First-principles data

When ZnAu<sub>2</sub>I<sub>4</sub> (I-42m) is calculated with r2SCAN+rVV10, the average volume per atom is 33.9 Å^3/atom. We ran DFT (r2SCAN) on BaPdSnGe<sub>2</sub> (I4mm) and found that its elastic tensor component C<sub>11</sub> is 109 GPa, its elastic tensor component C<sub>12</sub> is 54.1 GPa, its elastic tensor component C<sub>13</sub> is 49.6 GPa, its elastic tensor component C<sub>33</sub> is 107 GPa, its elastic tensor component C<sub>44</sub> is 37.1 GPa and its elastic tensor component C<sub>66</sub> is 33.2 GPa. When Nb<sub>2</sub>CP (P6<sub>3</sub>/mmc) is calculated with DFT (r2SCAN), the D(E<sub>F</sub>) is 0.33 per eV per atom. We ran r2SCAN+U shifted to the HSE06 gap on Mg<sub>14</sub>ZnNiO<sub>16</sub> (P4/mmm) and found that its direct optical absorption onset E<sub>onset</sub> at 1 μm⁻¹ is 5.83 eV, its computed offset of the absorption onset above the band gap is 0.18 eV, its direct optical absorption onset E<sub>onset</sub> at 10 μm⁻¹ is 5.91 eV, its coefficient of direct absorption for 589 nm light is 0.00 per μm and its photovoltaic efficiency limit of a 0.5 μm film from direct optical transitions is 0.0 %.